Computed values

r2SCAN gives NdSc(BO3)2 (R-3) a shear modulus μ of 59 GPa and a Young's modulus E of 156 GPa. r2SCAN+U gives B2 Fe1 Hf1 O6 (P$\bar{1}$, no. 2) an E$_{f}$ of -2.82 eV atom⁻¹. r2SCAN predicts that a (11$\bar{2}$0) slab of B1 Be4 C3 N1 Si3 (R3m, no. 160) has a surface energy γ of 2.37 J/m2. r2SCAN+rVV10 predicts that Be1 Se8 Zn7 (F$\bar{4}$3m, no. 216) has an E$_{f}$ of -0.83 eV atom⁻¹. r2SCAN gives a (100) slab of molybdenum trioxide (I23, no. 197) (remark: may be polar) a surface energy γ of 1.66 J/m2. r2SCAN gives La1 Ni1 Sn1 (Pnma, no. 62) a volume per atom of 22.4 Å³ per atom. r2SCAN gives Ba1 O6 Pt2 Sr1 (P2$_{1}$/c, no. 14) a volume per atom of 14.8 Å³ per atom. a calculation of effective masses (r2SCAN on HSE06's structure, without spin-orbit coupling) predicts that Al11 Ga4 Li5 N10 O10 (Pmc2$_{1}$, no. 26) has an electron effective mass for density of states calculations of 0.36 m_0, a hole density-of-states effective mass of 0.80 m_0, a mean hole effective mass m$_{h}$* of 1.06 m_0, a minimum CB to CB+1 separation ΔE$_{min}$ around the CBM of 0.36 eV, a minimum directional electron effective mass of 0.27 m_0 and an energy of the next band above the CBM at the same k-point, relative to the CBM of 0.41 eV. r2SCAN gives a (10$\bar{1}$3) slab of Be1 Si1 Ti1 (P6$_{3}$/mmc, no. 194) a surface energy γ of 2.09 J/m2. HSE06 gives LiNbO3-type zinc metatitanate a magnetic moment of 0.00 μB per atom. r2SCAN gives As2 Ir2 Os1 S4 (P2$_{1}$/c, no. 14) (spin polarization neglected) a D$_{calc}$ of 9.80 g/cm^3 and an atomisation energy per atom of 5.03 eV atom⁻¹. r2SCAN predicts that Al1 Cu1 Lu2 (P4/mmm, no. 123) has a volume per atom of 20.5 Å³ per atom.